Task: estimate the rev-vdW-DF2 result for ordered HgGe0.5Si0.5As2 (I-4).
Answer: lowest zone-centre optic mode frequency (negative when imaginary) 13.23 1/cm